Computed values

Formula & Space group & Case & Functional & Remark & Formation energy [eV/atom] \\
\hline
Pb2HfZrO6 & R-3 & - & SCAN & doubtful: it includes the strain energy of another functional's geometry & -2.81 \\
orthorhombic Cr$_{5}$Fe$_{3}$ & Cmmm, No. 65 & - & DFT (PBEsol) & - & 0.01 \\
Cr3W3B8 & P-1 & - & r2SCAN meta-GGA & doubtful & -0.31 \\
hexagonal TiHf$_{8}$ & P6/mmm, No. 191 & - & HSE06 hybrid DFT & - & 0.10 \\
Pd7SnP2Te2 & I4/mmm & - & DFT (PBEsol) & - & -0.48 \\
monoclinic Ag$_{2}$Al & C2/c, No. 15 & - & HSE06 hybrid DFT & doubtful: it includes the strain energy of another functional's geometry & -0.06 \\
monoclinic SnPt$_{2}$STe$_{2}$Se$_{3}$ & Cm, No. 8 & - & HSE06+D3(BJ) & doubtful: it includes the strain energy of another functional's geometry & -0.39 \\
orthorhombic Nb$_{5}$Ru$_{6}$Pt & Immm, No. 71 & - & DFT (PBEsol) & - & -0.25 \\
K3Na3Nb8P5O35 & R32 & - & r2SCAN meta-GGA & - & -2.73 \\
SrMgAg5 & I-4m2 & - & MS-B86bl & doubtful: it includes the strain energy of another functional's geometry & -0.22 \\
trigonal TiSn$_{2}$S$_{6}$ & P$\bar{3}$1m, No. 162 & - & rev-vdW-DF2 & - & -0.75 \\
tetragonal MnNi$_{2}$Cu & I4/mmm, No. 139 & - & HSE06 hybrid DFT & doubtful: it includes the strain energy of another functional's geometry & -0.05 \\
tetragonal HfTi$_{4}$N$_{4}$ & I4/m, No. 87 & - & SevenNet-0 (machine-learned potential) & - & -1.66 \\
rhombohedral RhCo$_{2}$NiAl$_{4}$ & R$\bar{3}$m, No. 166 & - & r2SCAN meta-GGA & doubtful: it includes the strain energy of another functional's geometry & -0.74 \\
monoclinic Ag$_{2}$In$_{2}$GeO$_{6}$ & C2/m, No. 12 & - & r2SCAN meta-GGA & - & -1.33 \\
orthorhombic BaCu$_{2}$HfSe$_{4}$ & I222, No. 23 & - & MACE-MPA-0 (machine-learned potential) & - & -1.00 \\
Ba5Se4Te & Immm & - & PET-OMAD-S (machine-learned potential) & - & -1.96 \\
La3Cu2Zn7 & C2/m & - & MACE-MPA-0 (machine-learned potential) & - & -0.30 \\
tetragonal RhNi$_{4}$ & I4/mmm, No. 139 & - & MACE-MPA-0 (machine-learned potential) & - & 0.03 \\
TiSiGe & Fdd2 & - & DFT-LDA & doubtful: it includes the strain energy of another functional's geometry & -0.57 \\
monoclinic Sc$_{3}$Sb$_{2}$Te & C2/c, No. 15 & - & SOGGA & doubtful: it includes the strain energy of another functional's geometry & -1.05 \\
orthorhombic ZnSbI & Cmcm, No. 63 & nanosheet, 1 layer & rVV10 & - & -0.41 \\
orthorhombic Pt$_{5}$NiGe$_{4}$ & Amm2, No. 38 & - & DFT (PBEsol) & - & -0.44 \\
monoclinic In$_{2}$Al$_{3}$As$_{5}$ & Cm, No. 8 & - & r²SCAN+rVV10 & - & -0.50 \\
trigonal HfNb$_{2}$C$_{3}$ & P$\bar{3}$m1, No. 164 & - & r²SCAN+SOC & - & -0.86 \\
orthorhombic PbGeSn$_{2}$Se$_{3}$Te & Amm2, No. 38 & - & r2SCAN meta-GGA & doubtful: it includes the strain energy of another functional's geometry & -0.34 \\
tetragonal FePt$_{4}$Pd$_{4}$ & I4/mmm, No. 139 & - & OFR2 & doubtful: it includes the strain energy of another functional's geometry & -0.10 \\
orthorhombic Ta$_{3}$GaN & Cmcm, No. 63 & - & DFT-LDA & doubtful: it includes the strain energy of another functional's geometry & -0.82 \\
orthorhombic Hf$_{3}$Ti$_{2}$In & Cmmm, No. 65 & - & r2SCAN meta-GGA & - & -0.09 \\
orthorhombic UFeSi & Pnma, No. 62 & - & MACE-MPA-0 (machine-learned potential) & - & -0.46 \\
triclinic Li$_{2}$TlMnBr$_{6}$ & P$\bar{1}$, No. 2 & - & DFT-LDA & doubtful: it includes the strain energy of another functional's geometry & -1.32 \\
trigonal CsRbCd$_{2}$P$_{2}$ & P$\bar{3}$m1, No. 164 & - & mBEEF & doubtful: it includes the strain energy of another functional's geometry & -0.42 \\